Simulation summary

trigonal indium aluminum nitride (InAlN2) (P3m1), (0001) biaxial strain, ε = -0.75%
functional: DFT-LDA
unit-cell parameter a: 3.259 Å
c: 5.436 Å
crystal density: 5.641 g cm⁻³
mean nearest-neighbor separation: 1.935 Å
minimum distance from N to its nearest neighbors: 1.853 Å
d_max from N to its first coordination shell: 2.155 Å

GeO, nanosheet
functional: DFT (r2SCAN)
maximum zone-centre phonon frequency ω_max of the modelled cell: 597.2 cm⁻¹

orthorhombic FeCoNi intermetallic (Imm2), uniaxially strained by +1% along [010]
functional: PET-OMat-S (machine-learned potential)
E_strained − E_unstrained: 0.388 meV/atom
uniaxial tensile stress (negative in compression): 1.125 GPa

NiHfO3 (R-3), on the lattice of NiTiO3
functional: AM05
calculated E_gap: 0.82 eV

trigonal ZrSi3C4 (P3m1)
functional: GFN1-xTB (tight binding)
minimum optical phonon frequency ω_min at the Γ point (imaginary modes negative): 63.86 cm⁻¹

tetragonal lead hafnium tin oxide (Pb3HfSn2O9) (P4/mmm), under 10 GPa
functional: DFT (PBE)
unit-cell parameter a: 4.065 Å
c: 12.12 Å
crystal density: 9.795 g cm⁻³
mean nearest-neighbor separation: 2.190 Å

GaAl2F9 (P4/mmm)
functional: DFT (PBEsol)
unit-cell parameter a: 3.709 Å
c: 11.06 Å
crystal density: 3.215 g cm⁻³
mean nearest-neighbor separation: 1.833 Å
minimum distance from Ga to its nearest neighbors: 1.855 Å
d_max from Ga to its first coordination shell: 1.925 Å

trigonal cadmium mercury telluride (CdHgTe2) (P3m1)
functional: Stillinger-Weber (force field)
bulk modulus B0: 42 GPa

orthorhombic iron zirconium tungsten oxide (Fe2ZrWO8) (Amm2)
functional: hybrid DFT (HSE06)
remark: not the ground state
calculated E_gap: 2.98 eV

orthorhombic tantalum niobium nitride (TaNb3N4) (Pmm2)
functional: DFT (PBEsol)
formation enthalpy: -1.55 eV per atom

Zn2Ge2AsP3 (C2), at 3 GPa
functional: DFT (r2SCAN)
calculated E_gap: 1.33 eV

rhombohedral scandium titanium carbide (ScTiC2) (R-3m), uniaxially strained by +2% along [0001]
functional: DFT (r2SCAN)
calculated E_gap: 0.00 eV